Calculated properties

* TaNb3AsP3 (Cm), at 20 GPa: rSCAN calculated band gap 0.0 eV
* Hg4CdSe2Te3 (R3m): Stillinger-Weber (force field) mean atomic volume 31 Å^3/atom
* Ru3Cu2Al5 (P2/m): DFT (LDA) (remark: doubtful: it includes the strain energy of another functional's geometry) formation enthalpy -0.6 eV atom⁻¹
* BiOI, sheet, +2.25% biaxial strain in its plane: DFT-r2SCAN calculated minimum direct band gap 2.037 eV
* Ta2Sb2SO (P-1): MACE-MPA-0 (machine-learned potential) lowest zone-centre optic mode frequency (negative when imaginary) 48.62 cm⁻¹
* Hf3TiTe8 (hafnium titanium telluride) (C2/m): rev-vdW-DF2 mean atomic volume 29 Å^3/atom
* SrPbLa2CoTe2O12 (R3): DFT-PBEsol (remark: doubtful: the gap is so narrow that the bands may be inverted) conduction-band effective mass 6.51 m_e
* C12H16Cl4N2O6Pt (P-1), at 4 GPa: EV93 (remark: doubtful) hole effective mass (harmonic mean over directions) 6.914 m_e
* Hf3NbO8 (hafnium niobium oxide) (Cmmm): HSE12s (remark: doubtful: a missing or small moment may come from starting with too little spin, or none) calculated band gap 0.0 eV
* NpP (neptunium phosphide) (Fm-3m): r²SCAN-L formation enthalpy -1.3 eV atom⁻¹
* SiP2O6F2 (P-3), -0.75% biaxial strain in the (0001) plane: rev-vdW-DF2 conduction-band effective mass 0.56 m_e
* TiMo4 (C2/m), +3% biaxial strain in the (010) plane: DFT-r2SCAN cell length a 13.27 Å, cell length b 4.302 Å, lattice constant c 2.859 Å, density 8.868 g cm⁻³, average distance from each atom to its closest neighbor 2.673 Å, d_min(Ti–first shell) 2.723 Å
* AlSF (P-1): optPBE-vdW mean atomic volume 18 Å^3/atom
* Sc3FeN (Pm-3m): PBEsol+DMFT maximum long-time d-shell magnetic moment in the paramagnetic phase 1.787 μ_B, largest unscreened (instantaneous) d-shell local moment 2.376 μ_B, quasi-particle mass in units of the bare band mass 3.042
* Mg4ZnGa intermetallic (P4/mmm), -1.5% uniaxial strain along [100]: DFT-PBEsol electronic density of states near the Fermi level (within about 0.2 eV) 0.408 states/eV per atom, total energy per atom referenced to zero strain -0.010 meV per atom, uniaxial stress σ (positive in tension) -0.072 GPa
* W2RuCo5 intermetallic (Amm2): PET-OMat-S (machine-learned potential) formation enthalpy -0.1 eV atom⁻¹
* CuPt-ordered Ga2PAs (R3m), at 0.5 GPa: DFT-PBEsol lowest zone-centre optic mode frequency (negative when imaginary) 66.75 cm⁻¹
* MgZnSe2 (R3m): GW (G₀W₀@PBEsol) calculated band gap 2.7 eV
* Ba2SiGeTe6 (P1): DFT-HSE06 calculated band gap 1.4 eV
* Mn2Fe3AlS8 (manganese iron aluminum sulfide) (R-3m): DFT-PBEsol net spin moment 0.5 μB per atom
* BaAu2VSe4 (barium gold vanadium selenide) (I222), spins alternating (110) planes: DFT-HSE06 highest spin moment of any atom 1.161 μ_B
* Pb4CdSeTe4 (I4/mmm): SCAN mean atomic volume 33 Å^3/atom
* ZrSn2PtS8 (zirconium tin platinum sulfide) (P3m1), +3% uniaxial strain along [1-100], other dimensions held: r²SCAN+rVV10 (remark: doubtful) hole effective mass (harmonic mean over directions) 2.709 m_e
* WGe2 (tungsten germanide) (Fddd): PET-OMat-S (machine-learned potential) mean atomic volume 15 Å^3/atom
* Cr5Ge3C (P6_3/mcm): PET-OMat-S (machine-learned potential) Hill shear modulus 92.99 GPa, Hill Young's modulus E_H 230.6 GPa, second-order elastic constant C11 286.5 GPa, second-order elastic constant C12 109.6 GPa, second-order elastic constant C13 73.81 GPa, second-order elastic constant C33 249.5 GPa
* TiIr2 intermetallic (Pnma): DFT-r2SCAN calculated band gap 0.0 eV
* TiZn2Al5 intermetallic (C2/m), +2% biaxial strain in the (010) plane: DFT-HSE06 calculated band gap 0.0 eV
* YCo2NiGa4 (R-3m): DFT-r2SCAN cell length a 4.018 Å, lattice constant c 25.50 Å, density 7.607 g cm⁻³, average distance from each atom to its closest neighbor 2.489 Å, d_min(Y–first shell) 2.944 Å, longest Y–X distance (X = first-shell neighbor) 2.944 Å
* Rb2KAg3Sb2 (rubidium potassium silver antimonide) (R-3m), +2% biaxial strain in the (10-10) plane: DFT-r2SCAN total energy per atom referenced to zero strain 2.069 meV per atom, ⟨σ_∥⟩ (tension positive) 0.494 GPa
* Fe2NiB (iron nickel boride) (I-4): r²SCAN+rVV10 net spin moment 1.4 μB per atom
* Zn2InSb2 (zinc indium antimonide) (I4/mmm): PET-OMAD-S (machine-learned potential) mean atomic volume 24 Å^3/atom
* CO2 (P4_2/mnm): optB88-vdW conduction-band effective mass 0.74 m_e